We ran DFT (PBE) on cubic Mg₃FePt₂ (#227) and found that its lattice constant a is 11.84 Å. When monoclinic Ga₂Al₂GeO₈ (#12) (+2% uniaxial strain along [001]) is calculated with DFT (PBEsol), the lattice constant a is 11.90 Å, the lattice constant b is 2.940 Å, the lattice constant c is 9.473 Å, the density is 4.865 g/cm³, the mean distance to the nearest neighbour is 1.850 Å and the shortest distance from Ga to its first shell of neighbours is 1.821 Å. When tetragonal Hf₂TiO₆ (#139) (at 4 GPa) is calculated with DFT (PBEsol), the lattice constant a is 3.483 Å, the lattice constant c is 14.77 Å, the density is 9.282 g/cm³, the mean distance to the nearest neighbour is 2.124 Å, the shortest distance from Ti to its first shell of neighbours is 2.105 Å and the longest distance from Ti to its first shell of neighbours is 2.105 Å. When monoclinic NiCoB₂ (#11) (-0.5% uniaxial strain along [100]) is calculated with DFT (PBEsol), the lattice constant a is 3.861 Å, the lattice constant b is 2.969 Å, the lattice constant c is 5.366 Å, the density is 7.519 g/cm³, the mean distance to the nearest neighbour is 1.935 Å and the shortest distance from Co to its first shell of neighbours is 2.080 Å. We ran DFT (PBEsol) on rhombohedral ordered W₀.₆₂₅Mo₀.₃₇₅ (#155) and found that its lattice constant a is 7.102 Å, its lattice constant c is 8.695 Å, its density is 15.83 g/cm³ and its mean distance to the nearest neighbour is 2.584 Å. We ran DFT (PBE) on a 2D slab of ordered BiBrCl₀.₅I₁.₅ and found that its lattice constant a is 7.597 Å, its lattice constant b is 13.01 Å, its mean distance to the nearest neighbour is 2.922 Å and its height between the outermost atoms is 3.817 Å. In the lab, LaOCl (P4/nmm) shows a = 4.113, c = 6.871 Å (PbFCl type, X-ray diffraction) and a density of 5.41 g/cm³ (PbFCl type, X-ray density from lattice constants, X-ray diffraction). We ran DFT (PBE) on tetragonal LaOCl (P4/nmm) and found that its lattice constant a is 4.129 Å, its lattice constant c is 6.985 Å, its density is 5.307 g/cm³, its mean distance to the nearest neighbour is 2.661 Å, its shortest distance from O to its first shell of neighbours is 2.394 Å and its longest distance from O to its first shell of neighbours is 2.394 Å. As measured, Mo (Im-3m) has a density of 10220 kg/m³, or 10.22 g/cm³ (>99% pure). We ran DFT (PBE) on Mo (Fm-3m) and found that its lattice constant a is 4.001 Å, its density is 9.952 g/cm³ and its mean distance to the nearest neighbour is 2.829 Å.